Simulation summary

Formula	Symmetry	Case	Functional	Remark	Result
Rb2Li2ThO4	C2/m	+1.5% biaxial strain in the (010) plane	r²SCAN	-	static dielectric constant ε_0 13.4
LaSn	Cmcm	-	HSE06	-	mean atomic volume 31.9 Å³ per atom
Pd2Ni4ZnCd5	I4/mmm	-	PBEsol	-	mean atomic volume 14.6 Å³ per atom
MgIn2GeN4	I-42m	-	HSE12	-	theoretical lowest direct bandgap 2.405 eV; hole effective mass (harmonic mean over directions) 0.430 m₀; Hill-averaged shear modulus G_H 74.98 GPa; Hill Young's modulus E_H 194.1 GPa; second-order elastic constant C11 224.5 GPa; second-order elastic constant C12 118.4 GPa
caesium silver indium chloride double perovskite	Fm-3m	-	PBEsol+SOC	doubtful: it includes the strain energy of another functional's geometry	E_form -1.43 eV per atom
Pb3SnO	Pm-3m	-	HSE06	-	E_form -0.21 eV per atom
Hf2TaCN	R3m	-	PBEsol	-	K_0 238 GPa
CoW	Pm-3m	-	HSE12s	not the ground state	density of electronic states g(E) within roughly 0.2 eV on either side of the Fermi level 0.467 states/eV per atom; degree of spin polarisation around E_F 2.02 %; maximum site-projected spin moment 2.138 Bohr magnetons